formula  case  functional  ionization potential [eV]
Cd2Mg2I5Cl3  2D sheet  LAK  6.34
TiSSe  2D sheet, lattice parameters set to ZrSSe values  GGA-PBEsol  5.86